Computed values

When orthorhombic CdP2 (Pna2_1, orthorhombic) (T/K = 600) is calculated with r²SCAN, the percentage ratio of third-order to harmonic forces under classical thermal sampling is 25, the % of heat-carrying phonon scattering from 4ph processes is 17 and the percent of lattice heat conduction due to interband phonon tunneling is 2.

When orthorhombic AgCaP (Pnma, orthorhombic) (T/K = 600) is calculated with r²SCAN, the percentage ratio of third-order to harmonic forces under classical thermal sampling is 28, the % of heat-carrying phonon scattering from 4ph processes is 25 and the percent of lattice heat conduction due to interband phonon tunneling is 24.